## surface reaction NHN_ads → N$_{2}$_ads + H_ads on single-crystal Rh(111)
rev-vdW-DF2 results
remark: not checked against measurements
reaction energy E$_{rxn}$, non-interacting separate adsorbates: -1.06 eV

## reaction SiCl3* → SiCl2* + Cl* on Si-terminated ZrSi2(021) (axes c < a < b)
RPBE//rev-vdW-DF2 results
remark: not checked against measurements
reaction energy E$_{rxn}$, non-interacting separate adsorbates: -0.63 eV